DFT results

compound  space group  case  method  ionization potential [eV]  measured
AgMo₃O₆(PO₄)₂  P2₁/m, monoclinic  (100) surface plane, Ag-terminated, with O beneath, from the bulk band edges  r²SCAN+U  6.6  -
chalcostibite-type CuSbSe₂  -  (102) surface plane, Se-terminated, with 2 Cu beneath, from the bulk band edges  r²SCAN+rVV10  4.9  CuSbSe2 (Pnma): ionisation energy = 4.88 eV (hydrazine solution-processed film)
Ba2CaSnS4  P2/m  (111) surface, ending in Ba2CaSnS4 over Ba2CaSnS4, from the bulk band edges  HSE06  4.0  -
BaMo₂O₂(P₂O₇)₂  P2₁/c, monoclinic  (010) surface plane, terminated by half a layer of O, with half a layer of O, MoP, O, O, O, O, P, O, O, Ba, O, O, P, O, O, O, O, MoP, 2 O, 2 O and MoP beneath, from the bulk band edges  r²SCAN+U  7.7  -
CuAlSeS  I212121  (110) surface, ending in CuAlSe2 over CuAlS2, from the bulk band edges  HSE06  6.2  -
Bi₂GeS₄  Pnma, orthorhombic  (100) surface plane, S-terminated, with Ge beneath, from the bulk band edges  HSE06  5.8  -
FeF3  Pm-3m  (110) surface, ending in half a plane of FeF over 2 F, from the bulk band edges  r²SCAN+U  10.8  -
NaSr₃NbO₆  R3̄c, rhombohedral  (112̄0) surface plane, terminated by 2 Sr, with 2 O beneath, from the bulk band edges  HSE06  4.5  -
Cu₂MgGeTe₄  I4̄2m, tetragonal  (001) surface plane, terminated by half a layer of Cu, with 2 Te beneath, from the bulk band edges  HSE06  5.0  -
WMo₃Se₈  P6̄m2, hexagonal  (0001) surface plane, Se-terminated, with W beneath, from the bulk band edges  r²SCAN+rVV10  5.1  -
CaCo₂F₆  P3̄1m, trigonal  (112̄0) surface plane, terminated by 2 F, with F beneath, from the bulk band edges  HSE06  7.6  -
InSb2S4Cl  C2/m  (10-1) surface, ending in SCl over Sb, from the bulk band edges  r²SCAN+rVV10  6.0  -